Computed values

Task: estimate the r²SCAN result for perovskite VMnO<sub>3</sub>.
Answer: volume per atom 11 A^3/atom